Simulation summary

DFT-PBEsol gives Cu2BiGaO4 [P-3m1] a volume per atom of 13.6 Å³/atom.